## a regular C-C bond with added 2 H near the interface of SiO2 on the polar faces of 4H-SiC (model 4), 1.1 Å into the 4H-SiC from interface 1, the Si face, (0001), of 4H-SiC against SiO2
r2SCAN results
remark: one site in one model; not checked against measurements
binding energy (positive if bound) relative to 2 free H atoms (charge -1 before and after): 4.57 eV

## O-deficient site (V_O) with 2 H added, close to the a-HfO2/a-InGa3Zn2O8 interface, in the amorphous HfO2, 0.2 Å away from interface 1
HISS results
remark: one site in one model; includes a wider rearrangement of the stack; a lower structure may be missing; not checked against measurements
binding energy (positive if bound) relative to 2 free H atoms (charge +2 before and after): 4.19 eV